Computed values

amorphous 2:3:1 indium-gallium-zinc oxide, O atom (neighbours Ga at 1.96 Å (which has 5 O), In at 2.05 Å (5 O), In at 2.09 Å (6 O)), pristine structure from quench run 2 by r²SCAN ΔSCF (remark: not checked against measurements; a learned potential made the glass) => core-level O 1s binding-energy shift (relative to its element's mean in the defect-free film) -0.72 eV
clean Ru(0001), reaction Hf(NMe2)4 → C8H23HfN4* + H* (by C-H scission; Hf(NMe2)4 = tetrakis(dimethylamido)hafnium) at a full inhibitor layer of pivalic acid (bound by tBuCOOH → C5H9O2* + ½ H2; 3.8 per nm²), less one molecule per cell,, lateral cell area: 1.57 nm² by r²SCAN+rVV10 (remark: not checked against measurements; the inhibitors move aside, over an unknown barrier) => transition-state energy (relative to the separated reactants) -0.38 eV, activation barrier (from the adsorbed state) 0.81 eV, shift of the transition-state energy by the inhibitor (inhibited less uninhibited surface, each at its best site) 3.20 eV, reaction energy (from the separated reactants to the adsorbed products) -0.88 eV
H at the Σ9 (221)[1-10] symmetric tilt grain boundary in fcc Rh, interstitial, 1.15 solute atoms per nm² by LAK + Landauer transport (remark: the same calculation in r2SCAN missed its lab check on pure metals' clean boundaries; may not be converged) => specific resistance added to the clean boundary's 0.002 fΩ m², specific resistance 0.399 fΩ m², mean electron reflection probability 47.5 %, Landauer conductance per area 1.193 ×10¹⁵ S/m²
SiH2Cl2/Si(100)-p(2×2), clean surface with buckled dimers, coverage 0.85 per nm², reacted: split into SiH2Cl (on Si) and Cl (on Si), 1 Si-Cl bond opened by HSE06-D3//r²SCAN+rVV10 (remark: the same calculation in r2SCAN+rVV10 missed its lab check; other products may be lower) => reactive adsorption energy from the gas (negative if exothermic) -2.54 eV
CHOH_ad → COH_ad + H_ad on Al-terminated γ-TiAl (110) by r²SCAN+rVV10//rev-vdW-DF2 (remark: not checked against measurements; the slab's lower magnetic state isn't used) => reaction energy (each species adsorbed separately) -0.62 eV
amorphous HfO2 with 6.7 OH per nm², reaction PH3 → PH2* + H* (with the H going to the surface's O), 1.19 nm² cell, gas at 10 Pa by transition-state theory on optB88-vdW//r²SCAN+rVV10 (remark: r2SCAN+rVV10 missed its lab check on sticking probabilities; one patch of a glass that a learned potential made; other bonds change too; the product can fall back, so it assumes a further step that takes 1 s) => log10 of the net rate per site in s⁻¹, ignoring competing reactions (150 °C) -14.7, log10 of the net rate per site in s⁻¹, ignoring competing reactions (250 °C) -14.2, log10 of the net rate per site in s⁻¹, ignoring competing reactions (350 °C) -13.8, log10 of the net rate per site in s⁻¹, ignoring competing reactions (450 °C) -13.5
amorphous TiO2 surface bearing 4.1 OH groups per nm², reaction O-[C5H13O2Si]* + MoO2Cl2 → O-MoOCl2(O[C5H13O2Si])* at a full inhibitor layer of trimethoxy(propyl)silane (bound by Si(nPr)(OMe)3 + H* → SiC5H13O2* + CH4O; 2.0 per nm²), 1.46 nm² periodic slab, gas held at 10 Pa by transition-state theory on ωB97M-V//r²SCAN+rVV10 (remark: not checked against measurements; an unconfirmed saddle; one patch of a glass that a learned potential made; with estimated vibrations) => log10 of the rate constant of the reaction from the adsorbed state in s⁻¹ (400 °C) -2.6
the gas-phase dissociation NFBr → NF + Br by CCSD(T)//ωB97X-D3(BJ) (remark: not checked against measurements) => bond dissociation energy at 0 K 1.41 eV
gaseous Rh(NMe2)3⁺, doublet, cation of: tris(dimethylamido)rhodium by ωB97X-D3(BJ) (remark: a structure keeps a stray imaginary mode) => zero-point energy 6.721 eV
gaseous PdCl(PMe3), name: chloro(trimethylphosphine)palladium by ωB97M-V//ωB97X-D3(BJ) (remark: not checked against measurements) => adiabatic electron affinity 2.15 eV
inward diffusion of F at the Si-terminated C54-TiSi2(111) surface, axes a < b < c, 1.5 F atoms/nm², from its most stable site on the surface to that up to 2.15 Å deep by r²SCAN+rVV10 on rescaled rev-vdW-DF2 geometries (remark: not checked against measurements; the clean surface is partly reconstructed) => overall barrier (without zero-point energy) 3.18 eV
regular network Zn-O bond near the interface of a-InGaZn4O7 with an a-Al2O3 overlayer, 0.2 Å into the amorphous Al2O3 from interface 1, total charge 0, reaction: among the atoms of Zn-O + HF, a step that breaks Zn-O, O-H, O-Al, Al-O, Al-O, Al-O, Al-O and F-H and forms Ga-O, O-Al, O-Al, O-Al, Al-O, Al-F, Al-O, Al-O, Al-O, Al-F, Al-O and O-H by RPBE (remark: one path at one site in one model; a more direct path may be much lower; an end point may not be fully relaxed; more than one step, with one saddle converged; not checked against measurements) => energy of the transition state relative to the neutral site alone and HF in the gas 1.43 eV
wurtzite AlN with Mg on 16.7% of the cation sites and Si on 16.7% of the cation sites, (0001) film at -3% biaxial strain, one quasi-random Al32Mg8Si8N48 cell, single domain by r²SCAN (remark: not checked against measurements) => elastic constant C11 431 GPa, elastic constant C12 175 GPa, elastic constant C13 108 GPa, elastic constant C33 426 GPa, elastic constant C44 101 GPa
regular O atom near the interface of amorphous Al2O3 on β-Ga2O3(-201), 5.0 Å into the amorphous Al2O3 from interface 1, total charge +1, reaction: O-H → H on another O, sought towards the channel's middle by r²SCAN + transition-state theory with a kT/h prefactor (remark: one path at one site in one model; not checked against measurements) => log10 of the zero-point-corrected forward rate per second (at 125 °C) 1.7, log10 of the zero-point-corrected forward rate per second (at 400 °C) 6.5
amorphous 1:3:6 indium-gallium-zinc oxide, In atom (bonded to 5 O at 2.11 to 2.24 Å), pristine structure from quench run 3 by r²SCAN with semicore states (remark: such values missed their lab check, which had only other elements; a learned potential made the glass; the sign means little, as η is near 1) => quadrupole coupling C_Q of ¹¹⁵In -189 MHz
amorphous 5:1:6 indium-gallium-zinc oxide, Zn atom (bonded to 4 O; 3.00 Å from the defect) at interstitial H (charge +1; as a hydroxyl; nearest metals Zn at 2.2 Å, Zn at 2.3 Å, Zn at 2.4 Å, In at 2.8 Å and In at 2.9 Å) by HSE06 on r²SCAN geometries (remark: such values missed their lab check; a learned potential made the glass) => quadrupole coupling C_Q of ⁶⁷Zn 13.3 MHz
hydroxylated cubic bixbyite In2O3(111) with 3.4 bridging OH groups per nm², reaction O-H* + In(acac)3 → O-In(acac)2* + Hacac (first ligand exchange), 1.78 nm² slab cell by r²SCAN+rVV10 (remark: crowded by its periodic images) => Bader charge of the reacting H atom at the transition state 0.64 e, Bader charge of the reacting In atom at the transition state 2.03 e
the aqueous cleavage of the Si-O bond of Si(OH)3-OPO(OH)2 (a cluster model of phosphosilicate glass) by acid hydrolysis with H3O⁺, 3 further explicit waters, etchant at 1 mol/L, associative path by DLPNO-CCSD(T)/CBS//B3LYP-D4 plus ωB97M-V/SMD solvation (remark: this method missed its lab check; in ωB97M-V/SMD it lies below a neighboring minimum, so is no barrier from that side; probably too high, as the hydronium must stay beside the bond) => Gibbs energy of the first transition state relative to the separated reactants (Si-O forms, 25 °C) 45.5 kJ/mol, Gibbs energy of the second transition state relative to the separated reactants (H transfer, 25 °C) 60.1 kJ/mol, Gibbs energy of the third transition state relative to the separated reactants (Si-O breaks, 25 °C) 61.7 kJ/mol
7 atomic planes of B1 TaN(111), N-terminated, between CsCl-type NiAl(110) electrodes, bottom-to-top order, 8:11:8 commensurate interface supercell (surface cells per layer), max. strain 2.4%, layer-to-layer twist of close-packed rows 8°, then 8° by r²SCAN (remark: an idealized interface; a lower structure may exist) => interlayer spacing (between the TaN and the upper NiAl) 1.71 Å, shortest N-Al distance (between the TaN and the upper NiAl) 1.85 Å, shortest N-Ni distance (between the TaN and the upper NiAl) 1.89 Å, shortest Ta-Al distance (between the TaN and the upper NiAl) 2.97 Å, shortest Ta-Ni distance (between the TaN and the upper NiAl) 2.58 Å
SiO2 on the polar faces of 4H-SiC (model 3), Si atom (bonded to 3 O at 1.67 to 1.78 Å and 2 C at 1.95 to 2.09 Å; bonded to the added C; 1.2 Å into the amorphous SiO2 from the interface at the C face (000-1) of 4H-SiC) at interstitial C (charge -1; spin moment 1 μB; 0.4 Å into the amorphous SiO2 from the interface at the C face (000-1) of 4H-SiC) in a stack by PBEsol ΔSCF on HSE06 geometries (remark: atoms' shifts narrowly missed their lab check; one small model of the interface; the mean of any spin-split line; a lower structure may be missing; the frozen core made Si's shifts 12% too large in test molecules; not converged with the cell's size) => core-level Si 2p binding-energy shift (relative to the same atom without the defect) -1.12 eV
tetragonal (P42/nmc) ZrO2 with Ca on 3.12% of the cation sites and Nb on 6.25% of the cation sites, stress-free, one quasi-random Zr29Nb2CaO64 cell by r²SCAN (remark: not checked against measurements) => mean optical permittivity 5.10
intralayer Cu interstitial in free-standing monolayer 2H-MoTe2 by rev-vdW-DF2 (remark: such values missed their lab check) => transition level above valence band (+1/0) 0.44 eV, transition level below conduction band (+1/0) 0.67 eV, transition level relative to the vacuum level (+1/0) -4.64 eV, transition level above valence band (0/-1) 1.02 eV, transition level below conduction band (0/-1) 0.09 eV, transition level relative to the vacuum level (0/-1) -4.06 eV
hydroxylated hexagonal La2O3(0001), with 10.0 OH per nm², reaction O-Hf(NEtMe)3* + H2O → O-Hf(NEtMe)2(OH)* + HNEtMe (co-reactant's ligand exchange; following O-H* + Hf(NEtMe)4 → O-Hf(NEtMe)3* + HNEtMe; the grafted Hf is bonded to one O and one OH of the surface), 1.20 nm² cell by transition-state theory on r²SCAN+rVV10 (remark: this method missed its lab check on barriers; the barrier may be largely the molecule's release from another site) => log10 of the rate constant of crossing the barrier in s⁻¹ (from the adsorbed state, 100 °C) 10.1, log10 of the rate constant of crossing the barrier in s⁻¹ (from the adsorbed state, 200 °C) 10.6, log10 of the rate constant of crossing the barrier in s⁻¹ (from the adsorbed state, 300 °C) 11.0, log10 of the rate constant of crossing the barrier in s⁻¹ (from the adsorbed state, 400 °C) 11.3
oxygen vacancy in amorphous In–Zn–O (In:Zn = 5:1), Δμ = 0 relative to ½O2, E_F = CBM, sample 1 with 174 atoms by HSE06 (remark: a learned potential made the glass; not checked against measurements) => lowest formation energy plus long-range migration barrier (charge +2) 2.35 eV
gaseous (CF3)2C=CH2, name: hexafluoroisobutene by CCSD(T)//ωB97X-D3(BJ) => vertical ionization energy 12.12 eV, adiabatic ionization energy 11.58 eV, adiabatic electron affinity 0.27 eV
4H-carborundum (P6_3mc), F_C, C_k site, net magnetic moment 1 μB when the charge is +2 and 0 μB when it is +1 by r²SCAN (remark: one charge is never the lowest (negative U); such values missed their lab check) => relaxation energy (charge +2, from the geometry of charge +1) 0.97 eV, Huang Rhys factor (charge +2, from the geometry of charge +1) 34, effective phonon energy (charge +2, along the +2/+1 configuration coordinate) 27 meV, relaxation energy (charge +1, from the geometry of charge +2) 0.64 eV, Huang Rhys factor (charge +1, from the geometry of charge +2) 18, effective phonon energy (charge +1, along the +2/+1 configuration coordinate) 32 meV
interstitially incorporated N2 molecule in underdense amorphous InGaZnO4 (density 5.24 g cm⁻³), cavity-adjacent site, molecular η¹-N2 when q = 0, terminal N not metal-coordinated, bound N at r(In–N) = 2.61 Å, E_C − E_F = 0, relative to N2(g) by HISS (remark: a learned potential made the glass; not checked against measurements; without dispersion; one site in one model) => formation energy (charge 0) 0.08 eV
aqueous reaction H2O + Si(OH)3(OSi(OH)2(NHSiH3)) → SiH3(NH2) + Si(OH)3(OSi(OH)3), solutes in molecular (undissociated) form, 1 M in pure water, implicit solvation only by ωB97M-V/SMD//B3LYP-D4 (remark: checked against only a few measurements) => Gibbs energy of reaction at 25 °C -32.7 kJ/mol, electronic energy of reaction -17.8 kJ/mol
CH3NC* -> CH2NC* + H* on RhSi(011) with the MnP structure, Si-terminated, in the b < a < c setting by RPBE//rev-vdW-DF2 => activation barrier from the adsorbed reactant 1.25 eV
Si2 on Al/Rh-terminated RhAl(110) by rev-vdW-DF2 (remark: an adsorbate's atoms are at most weakly bonded to each other) => net Bader charge on the adsorbate 0.09 e, work function change on adsorption (one adsorbate per 1.01 nm²) -0.11 eV, highest harmonic wavenumber of the adsorbate 301 cm-1
gaseous Si(CH2Ph)Cl3, name: (benzyl)trichlorosilane by binary-encounter-Bethe (BEB) theory on Hartree-Fock orbitals with an ωB97M-V threshold (remark: not checked against measurements) => electron-impact ionization rate coefficient (Maxwellian electrons, kT = 2 eV) 6.2e-16 m³/s, electron-impact ionization rate coefficient (Maxwellian electrons, kT = 3 eV) 4.9e-15 m³/s, electron-impact ionization rate coefficient (Maxwellian electrons, kT = 5 eV) 3.2e-14 m³/s, electron-impact ionization rate coefficient (Maxwellian electrons, kT = 10 eV) 1.7e-13 m³/s
β-trisilicon tetranitride, Cr_Si, charge +1, spin 1/2, about Cs symmetry, nucleus: Si with 4 N at 1.72 to 1.76 Å, 3.04 Å from the atom with the most spin, mean of 3 alike by PBEsol on HSE06 geometries (remark: the isotropic part lacks core polarization) => isotropic ²⁹Si hyperfine coupling a -25.4 MHz, axial ²⁹Si hyperfine coupling b (A∥ = a + 2b) -1.83 MHz